First-principles data

Ca3Sb2Te2S4 (No. 166) | r²SCAN+rVV10 | bulk modulus: 41 GPa
YAuTe2 (No. 156) | r²SCAN+rVV10 | bulk modulus: 60 GPa
HgZnGeS4 (No. 82) | r²SCAN | formation energy per atom: -0.51 eV/atom
Nb3Tc2 (No. 123) | r²SCAN | atomic volume: 16.4 Å³ per atom
Sr2Ni9Ga (No. 65) | r²SCAN | largest atomic magnetic moment: 0.64 μB | magnetisation μ_0M: 0.21 T | absolute spin polarisation at the Fermi level: 56 % | min(E_non-FM) − E_FM: 30 meV per magnetic atom
Nb2Pd3Se8 (No. 55) | r²SCAN | shear modulus: 17 GPa | elastic modulus (E): 42 GPa
MoTe6O6F30 (No. 2) | G0W0 with spin-orbit coupling | calculated energy band gap: 5.38 eV
BaAg2GeS4 (No. 121) | r²SCAN | ρ_calc: 4.85 g/cm³ | ΔE vs. competing phases: -33 meV atom⁻¹ | cohesive energy of the solid: 3.85 eV/atom; vs measured: density 4.93 g/cm³ (tetragonal, calculated from X-ray cell)
Zn2ScSbO6 (R3) | r²SCAN | ρ_calc: 5.86 g/cm³ | ΔE vs. competing phases: 46 meV atom⁻¹ | cohesive energy of the solid: 4.80 eV/atom
cementite-type Pd3P (201) surface | r²SCAN | WF: 4.85 eV
KMgSb (P4/nmm) | G0W0@r²SCAN | calculated fundamental band gap from G₀W₀: 2.46 eV
CdZn4TeSe4 (No. 44) | r²SCAN | clamped-ion permittivity ε_∞ computed with the r2SCAN functional: 6.82
CuZn2AlS4 (No. 82) | r²SCAN | ρ_calc: 3.83 g/cm³ | cohesive energy of the solid: 3.74 eV/atom
ZnSn7Nb8O28 (C2) | r²SCANh | net magnetization: 0.00 μ_B/atom
CaPb2O2Br2 (No. 62) | optB86b-vdW | atomic volume: 24.9 Å³ per atom
L12 TiPt3 | r²SCAN | formation energy per atom: -0.92 eV/atom